Task: estimate the RPBE on r2SCAN geometries result for In dissolved in Ni2 Si1 (Pnma) (chemical potentials bounded by the elemental phases or spontaneous vacancy formation, competing compounds not considered) (remark: the same calculation in r2SCAN missed its lab check).
Answer: equilibrium activation energy Q for diffusion via Ni vacancies in the Ni-rich limit, measured from its lowest-energy site 4.65 eV and activation energy for Ni-vacancy-mediated diffusion at equilibrium under Si-rich conditions, referenced to the most stable site 1.57 eV

Task: estimate the RPBE on r2SCAN geometries result for Nb dissolved in Al3 Ni2 (P-3m1) (chemical potentials bounded by the elemental phases or spontaneous vacancy formation, competing compounds not considered) (remark: the same calculation in r2SCAN missed its lab check; may not be converged with the cell's size; this route is in doubt).
Answer: equilibrium activation energy Q for diffusion via Ni vacancies in the Ni-rich limit, measured from its lowest-energy site 5.67 eV and activation energy for Ni-vacancy-mediated diffusion at equilibrium under Al-rich conditions, referenced to the most stable site 1.70 eV

Q: What does optB86b-vdW on r2SCAN geometries give for Os dissolved in Ni1 Si1 (Pnma) (chemical potentials bounded by the elemental phases or spontaneous vacancy formation, competing compounds not considered) (remark: the same calculation in r2SCAN missed its lab check)?
A: The equilibrium activation energy Q for diffusion via Ni vacancies in the Ni-rich limit, measured from its lowest-energy site is 4.88 eV and the activation energy for Ni-vacancy-mediated diffusion at equilibrium under Si-rich conditions, referenced to the most stable site is 3.90 eV.

Task: estimate the r2SCAN result for Ca dissolved in Al1 Ni1 (Pm-3m) (chemical potentials bounded by the elemental phases or spontaneous vacancy formation, competing compounds not considered) (remark: this method missed its lab check; may not be converged with the cell's size; this route is in doubt).
Answer: equilibrium activation energy Q for diffusion via Ni vacancies in the Ni-rich limit, measured from its lowest-energy site 6.31 eV and activation energy for Ni-vacancy-mediated diffusion at equilibrium under Al-rich conditions, referenced to the most stable site 3.14 eV